Simulation summary

Si2H6* → SiH3SiH2* + H* on the Si-terminated tetragonal MoSi2(112) surface with 9.7 CO/nm² preadsorbed (1.24 nm² cell) was studied in harmonic transition-state theory on RPBE//rev-vdW-DF2 (remark: the surface itself rearranges; the layer has a lower arrangement that the search missed; the layer rearranges into a higher form than its reference, and a lower one may exist; may include a further rebuilding of the surface; a lower path may have been missed; the reactant is unbound in this method, so this means little), where its log₁₀ of the forward rate constant k_f (s⁻¹) at 200 °C equals -15.7, its log₁₀ of the forward rate constant k_f (s⁻¹) at 300 °C equals -10.9 and its log₁₀ of the forward rate constant k_f (s⁻¹) at 400 °C equals -7.5.

Within r²SCAN ΔSCF on r²SCAN+rVV10 geometries, a surface Zr atom (bonded to 5 O, and to O of the adsorbate; 1.0 Å below the adsorbate-free surface's top heavy atom) beside reacted tBuOH (split into C4H9O (on Zr) and H (on O)) on clean (-111)-oriented monoclinic ZrO2 surface (coverage 0.75 per nm²) (remark: its lab check passed, but had no case like this; other products may be lower; less sure for a transition metal in a compound) is found to have a zirconium 3d5/2 core-electron binding energy shift (ΔCEBE) from the same level in the substrate of -0.14 eV, an initial-state component of the Zr 3d5/2 binding energy shift with respect to the substrate line of -0.29 eV and a screening component of the substrate-referenced zirconium 3d5/2 binding-energy shift of 0.15 eV.

Within HSE06 ΔSCF on r²SCAN+rVV10 geometries, a Zr atom (bonded to 4 O, and to O of the surface) of intact adsorbed Zr(OEt)4 on α-cristobalite SiO2(101) surface with 4.9 single silanol groups per nm² (coverage 0.61 per nm²) (remark: not checked against measurements; less sure for a transition metal in a compound) is found to have a core-level Zr 3d5/2 binding-energy shift (relative to Zr bonded to 4 O in gaseous Zr(OEt)4) of 0.28 eV.

La on Hf's site next to Ta on Hf's site in HfO2 (space group Pca21) (charge -1, spin 1/2, about C1 symmetry, nucleus: Hf with 7 O at 2.04 to 2.23 Å, 3.5 Å from the atom with the most spin) was studied in DFT-HSE06 (remark: hardly checked against measurements for such a metal; the electron may be partly the host's own; the isotropic part lacks core polarization), where its Hf-177 isotropic HFCC equals 15.0 MHz and its ¹⁷⁷Hf anisotropic hyperfine parameter b (A∥ = a + 2b) equals -0.44 MHz.

Within r²SCAN+rVV10, a Cu atom (in C5H7CuO2; bonded to O, and to 3 Al of the surface) of the adsorbed product of the step Cu(acac)2 → Cu(acac)* + acac* on Al(111) (clean surface) (coverage 0.91 per nm²) (remark: the product may have lower forms) is found to have a bond length d(Cu-O) of 1.92 Å, a distance from Cu to the nearest surface Al atom of 2.40 Å, a length of the longest bond from copper to surface aluminum of 2.51 Å and a Δz above the uppermost heavy atom of the adsorbate-free surface of 1.7 Å.

Within DFT-r2SCAN, an O atom (bonded to 1 In, 1 Ga and 2 Zn; 2.81 Å from the defect) at an O vacancy with one H 2.3 Å away (charge -1; as H on metal; the missing O was bonded to 2 In and 2 Zn; the metals nearest to the vacant site are Zn at 1.6 Å, In at 1.8 Å, Zn at 1.9 Å, In at 2.3 Å and Ga at 3.4 Å) in a-InGaZnO4 (cooling rate 270 K/ps) (remark: not checked against measurements; a learned potential made the glass; it may ionize in a larger cell; metals trap two of the electrons, and in HSE06 such forms are almost never as stable as charge +1; without the cell's charged background, about 0.2 eV higher per unit of positive charge; with the core hole its sign may differ) is found to have an initial-state ΔBE(O 1s) vs. the O mean in the defect-free film of -0.05 eV and a ΔE_B(O 1s, initial state) with respect to the same site in the defect-free cell of -0.10 eV.

F on C's site at the threading edge (a-type) dislocation in SiC (space group P63mc) (4H polytype, Burgers vector 1/3⟨11-20⟩, line along [0001], glide plane (1-100), lowest core structure found, one defect per 10.1 Å of line) was studied in HSE06 on r²SCAN geometries (remark: the same calculation in r2SCAN missed its lab check in Si; may not be converged with the cell's size; a better reconstructed core would probably bind less), where its defect–dislocation binding energy at E_F = E_V + 0.97 eV, positive for attraction equals 4.72 eV and its defect–dislocation binding energy at E_F = E_V + 1.89 eV, positive for attraction equals 5.66 eV.

a wurtzite-structured Ga0.67Sc0.33N(0001) thin film with tungsten-terminated WN(0001) top and bottom electrodes shorted together (8 cation planes thick, ordered alloy with zigzag chains of the rarer cation, NiAs-type WN strained to fit the film, single domain) was studied in PBEsol on r²SCAN+rVV10 geometries (remark: the same calculation in r2SCAN+rVV10 missed its lab check; an interface reacted; includes any change in the interface's bonding), where its switching-induced shift of the electron injection barrier (P away from minus toward the electrode) equals 0.02 eV.

Within RPBE//rev-vdW-DF2, the reaction Ir(MeCp)(cod)* + O* → Ir(cyclo[CCH2CH2CHCHCH2CH2CH])(MeCp)* + OH* on Ir(100) (cod: 1,5-cyclooctadiene) (remark: a lower path, on which other bonds change too, may exist) is found to have a reaction barrier referenced to the separately adsorbed reactants of 0.96 eV.

one Hf adatom at the A step of Rh(111), the step with a square microfacet was studied in transition-state theory on RPBE with PBEsol's prefactor (remark: the same calculation in r2SCAN+rVV10 missed its lab check on barriers; the prefactor is assumed, and may be tenfold off), where its interlayer mass-transport rate per path, exchange mechanism, downward, at 25 °C equals 7.1e+06 s⁻¹, its interlayer mass-transport rate per path, exchange mechanism, downward, at 100 °C equals 8.7e+07 s⁻¹, its interlayer mass-transport rate per path, exchange mechanism, downward, at 250 °C equals 1.5e+09 s⁻¹ and its interlayer mass-transport rate per path, exchange mechanism, downward, at 400 °C equals 7.4e+09 s⁻¹.

Within DFT-r2SCAN, Au on Ga's site in β-Ga2O3 (space group C2/m) (on the Ga site with 6 O neighbours at a mean 2.00 Å, net spin 1 μB at charge -1 and 0 μB at charge -2) (remark: it has rearranged away from the named sites; the host also self-traps holes; such energies were too low in their lab check) is found to have an E_em for hole capture at q = -2 (vertical, if radiative) of 1.25 eV.

Within r²SCAN+rVV10, the band of the Si-N stretch of NH bonded to Mo and Si (mixed with the Mo-N stretch of NH bonded to Mo and Si; the lower in wavenumber of 2 such; one mode per cell) at the reacting site after the step N-H* + MoO2Cl2 → N-MoO2Cl* + HCl on Si(100)-(2×1), with one NH2 and one H on each dimer, and every NH2 on the same side of the row (1.2 nm² cell) (remark: the product may have lower forms) is found to have an average length of the stretching bonds of 1.772 Å, a Cartesian spring constant between the bonded atoms along the internuclear axis of 14.6 eV/Å² and a fraction of the band's vibrational character from the assigned motion of 38 %.

Be on Al's site next to Ti on Al's site in wurtzite AlN (space group P63mc) (charge +1, Cs symmetry, atom: the defect's Be, with 3 N as neighbours) was studied in HSE06 at r²SCAN's lattice, where its Einstein frequency along the stiffest axis (all other atoms fixed) equals 690 cm^-1.

Within r²SCAN+rVV10, the removal of one surface atom as H2O(g) on tetragonal SrTiO3(001) (SrO termination), clean at the outset, carrying 9.9 adsorbed HF per nm² (1.21 nm² cell) (remark: not checked against measurements; a rebuilt layer, which a real surface needn't reach; an upper bound) is found to have an E_removal (easiest site found, any ligands from the surface) of 1.00 eV.

Within LAK on r²SCAN geometries, a Zn atom (bonded to 5 O; 3.18 Å from the defect) at interstitial H (charge -1; as H on metal; nearest metals In at 1.8 Å, In at 1.9 Å, Zn at 2.8 Å, Ga at 2.9 Å and Zn at 3.2 Å) in amorphous mixed oxide of indium, gallium and zinc in the atomic proportions 5:1:3 (remark: such values missed their lab check; a learned potential made the glass; usually not the lowest form at this charge) is found to have a C_Q(⁶⁷Zn) of -16.4 MHz.

a Ga dangling bond (backed by two As and one O) near the interface of Al2O3 on cation-terminated In0.5Ga0.5As(001) (0.5 Å into the In0.5Ga0.5As from interface 2, the lower cation-terminated (001) face of In0.5Ga0.5As against Al2O3, total charge 0, reaction: among the atoms of Ga-H + H′2, a step that breaks In-H and H-H and forms Ga-H, In-O and H-H) was studied in HISS + transition-state theory with a kT/h prefactor (remark: one path at one site in one model; a more direct path may be much lower; the reactants have a lower arrangement; not checked against measurements), where its log10(k_forward [s⁻¹]), ZPE included, at 125 °C equals 9.8 and its log10(k_forward [s⁻¹]), ZPE included, at 400 °C equals 11.3.